Computed values

Compound & Symmetry & Case & Theory & Remark & Result \\
\hline
LiAl & Fd-3m & on the lattice of LiGa & RPBE & - & density of states within about 0.2 eV of the Fermi energy 0.179 states/eV per atom; mean magnitude of the group velocity on the Fermi surface 5.385 10⁵ m/s \\
AuHgSn8 & C222 & +0.8% uniaxial strain along [100] & GGA-PBE & doubtful & density of states within about 0.2 eV of the Fermi energy 0.364 states/eV per atom \\